Within r2SCAN+rVV10, TlPaBr6 in R-3, rhombohedral is found to have a formation enthalpy of -1.4 eV per atom.
PtCuAl2 in Fm-3m, cubic was studied in r2SCAN, where its formation enthalpy equals -0.7 eV per atom.
Ni2PtSn6 in P-31m, trigonal was studied in r2SCAN, where its formation enthalpy equals -0.1 eV per atom.
Within r2SCAN, BaLuCuS3 in Cmcm is found to have a formation enthalpy of -2.0 eV per atom.
Within r2SCAN, Sr2Mg6Ag3 in P-62m, hexagonal is found to have a formation enthalpy of -0.1 eV per atom.
Within r2SCAN, CaMnZnH6 in P63/mmc, hexagonal is found to have a formation enthalpy of -0.2 eV per atom.
Cs4Hg3F10 in I4/mmm, tetragonal was studied in r2SCAN, where its formation enthalpy equals -2.3 eV per atom.
YSnF7 in P21, monoclinic was studied in r2SCAN, where its formation enthalpy equals -3.5 eV per atom.
Within r2SCAN+rVV10, C19H14N2O3 in P-1 is found to have a formation enthalpy of -0.1 eV per atom.
Within r2SCAN+rVV10, InGaBi in I4mm, tetragonal is found to have a formation enthalpy of 0.1 eV per atom.
Rb2EuI4 in Pbam, orthorhombic was studied in r2SCAN+rVV10, where its formation enthalpy equals -1.8 eV per atom.
C10H21Br2N3 in P21 was studied in r2SCAN+rVV10, where its formation enthalpy equals -0.2 eV per atom.
Within r2SCAN, Nb2RuB2 in P4/mbm, tetragonal is found to have a formation enthalpy of -0.7 eV per atom.
RbYMnSe3 in Cmcm, orthorhombic was studied in r2SCAN+rVV10, where its formation enthalpy equals -1.7 eV per atom.
Within r2SCAN, BaMg5Ag2 in Immm, orthorhombic is found to have a formation enthalpy of -0.1 eV per atom.
TiTeS in P21/m was studied in r2SCAN+rVV10, where its formation enthalpy equals -1.2 eV per atom.
Within r2SCAN+U, Fr2KMnF6 in I4/mmm, tetragonal is found to have a formation enthalpy of -3.0 eV per atom.
HfPd2Zn3 in P6/mmm, hexagonal was studied in r2SCAN, where its formation enthalpy equals -0.5 eV per atom.
Sr2Ag3In4Sn in P-4m2, tetragonal was studied in r2SCAN, where its formation enthalpy equals -0.4 eV per atom.
Within r2SCAN, KZnInF6 in P-31c, trigonal is found to have a formation enthalpy of -2.8 eV per atom.
Within r2SCAN, Hf12In3Al in P4/mmm is found to have a formation enthalpy of -0.2 eV per atom.
Within r2SCAN, CdZnGa4S8 in P-4, tetragonal is found to have a formation enthalpy of -0.9 eV per atom.
Rb2KAsBr6 in Fm-3m was studied in r2SCAN+rVV10, where its formation enthalpy equals -1.3 eV per atom.
Within r2SCAN+U, KCoTiO4 in I-4, tetragonal is found to have a formation enthalpy of -2.2 eV per atom.
Sr3CaIr in C2/c was studied in r2SCAN+rVV10, where its formation enthalpy equals -0.1 eV per atom.
Within r2SCAN+U, TlCu3Co4O12 in Im-3, cubic is found to have a formation enthalpy of -0.9 eV per atom.
Within r2SCAN, V2FeRu in P4/mmm, tetragonal is found to have a formation enthalpy of -0.2 eV per atom.
CuPtTeO6 in C2/c, monoclinic was studied in r2SCAN, where its formation enthalpy equals -0.8 eV per atom.
Within r2SCAN, Rb3Ta(O2)4 in I-42m, tetragonal is found to have a formation enthalpy of -1.6 eV per atom.
Within r2SCAN+rVV10, K2Li4BiSb in Pmm2, orthorhombic is found to have a formation enthalpy of -0.6 eV per atom.
Within r2SCAN, Cs2Al2Si3O10 in Fdd2 is found to have a formation enthalpy of -3.0 eV per atom.
Within r2SCAN+rVV10, Rb3CaCe2Se6 in C2/m, monoclinic is found to have a formation enthalpy of -1.9 eV per atom.